Calculated properties

Calculations on Mn substituting for Ga in V2GaC (P63/mmc) (1 in 8) with r2SCAN yield a lattice constant a of 2.908 Å, a lattice constant c of 12.89 Å, a mean distance from the doped site to its 12 nearest neighbours of 2.819 Å and a change in volume per atom of 0.199 %.
With r2SCAN+rVV10, we obtain for a Sb atom occupying a Ti lattice site in orthorhombic W₂TiMoTe₈ (Pmm2) (1 of 4 replaced) a lattice constant a of 3.600 Å, a lattice constant b of 14.12 Å, a lattice constant c of 6.243 Å, a mean distance from the doped site to its 6 nearest neighbours of 2.937 Å and a change in volume per atom of 1.488 %.
Calculations on an As atom occupying a Hg lattice site (site 1 of 2) in rhombohedral Cd₄Hg₂SSe₅ (R3) (1 of 4 replaced) with r2SCAN yield a lattice constant a of 7.484 Å, a lattice constant c of 21.33 Å, a mean distance from the doped site to its 4 nearest neighbours of 2.638 Å and a change in volume per atom of 0.967 %.
With r2SCAN, we obtain for an As atom occupying a Sb lattice site (6-fold site) in rhombohedral Sb₄Te₃ (R3̄m) (1 of 28 replaced) a lattice constant a of 4.309 Å, a lattice constant c of 43.34 Å, a mean distance from the doped site to its 6 nearest neighbours of 3.024 Å and a change in volume per atom of -0.498 %.